{"formula": "InSn", "sg": "P-6m2", "xc": "MS2", "density of states within about 0.2 eV of the Fermi energy [states/eV per atom]": 0.530}
{"formula": "HfZr3Mo2Ge4", "sg": "Amm2, #38", "xc": "r²SCAN", "density of states within about 0.2 eV of the Fermi energy [states/eV per atom]": 0.295}
{"formula": "Si4CN3", "sg": "Cmmm", "xc": "r²SCAN", "density of states within about 0.2 eV of the Fermi energy [states/eV per atom]": 0.231}
{"formula": "Sc5PSe4", "sg": "I4/m, #87", "xc": "SCAN", "density of states within about 0.2 eV of the Fermi energy [states/eV per atom]": 0.467}
{"formula": "Ru3PtNiAl5", "sg": "P4mm, #99", "case": "+4.5% [001]/[100] shear strain", "xc": "optPBE-vdW", "density of states within about 0.2 eV of the Fermi energy [states/eV per atom]": 0.405}
{"formula": "Ga2ZnN", "sg": "Cmcm", "xc": "r²SCAN", "density of states within about 0.2 eV of the Fermi energy [states/eV per atom]": 0.195}
{"formula": "Mg6CdAl", "sg": "P4/mmm, #123", "xc": "GGA-PBEsol", "density of states within about 0.2 eV of the Fermi energy [states/eV per atom]": 0.392}
{"formula": "BaYFe4P4", "sg": "P4/mmm, #123", "case": "external pressure of 3 GPa", "xc": "GGA-PBEsol", "density of states within about 0.2 eV of the Fermi energy [states/eV per atom]": 0.641, "modulus of rigidity (Hill average) [GPa]": 93.24, "Young's modulus (Voigt–Reuss–Hill average) [GPa]": 227.6, "C11 [GPa]": 300.1, "C12 [GPa]": 96.06, "C13 [GPa]": 80.58}
{"formula": "Rh2PbAs", "sg": "Pmc21, #26", "xc": "GGA-PBEsol", "density of states within about 0.2 eV of the Fermi energy [states/eV per atom]": 0.312}
{"formula": "Co2Ga2Se5", "sg": "P-3m1, #164", "case": "external pressure of 1.5 GPa", "xc": "r²SCAN+rVV10", "remark": "doubtful", "density of states within about 0.2 eV of the Fermi energy [states/eV per atom]": 0.201}
{"formula": "SrYMg4Pt2", "sg": "Amm2", "case": "-1% uniaxial strain along [100]", "xc": "BEEF-vdW", "density of states within about 0.2 eV of the Fermi energy [states/eV per atom]": 0.600}
{"formula": "W2Zr3N5", "sg": "P-6m2, #187", "xc": "LDA", "density of states within about 0.2 eV of the Fermi energy [states/eV per atom]": 0.263}